crystal	space group	method	formation energy [eV/atom]
BiO₂	#15	r2SCAN+rVV10	-1.2
W₃TeSe₅	#189	r2SCAN+rVV10	-0.5
ordered K₀.₂₅Na₀.₇₅GaTe₂	#5	r2SCAN+rVV10	-0.7
ZnAl2SiAs4	P2221	HSE	-0.4
BaLaZnTaO₆	#4	HSE	-2.9
BiF5	Cmc21	HSE06+D3	-1.7
NaMg6Hf6VB28	P6/m	r²SCAN	-0.5
Ba₂Sc₈Ir₅Cu₃	#129	r²SCAN	-0.7
Y₃Ni₂RhSb₃	#44	r²SCAN	-1.0
TiSn₄O₁₀	#2	HSE	-2.0
NaNbN₂	#13	r²SCAN	-1.0
ZrRuIr₂	#123	r²SCAN	-0.6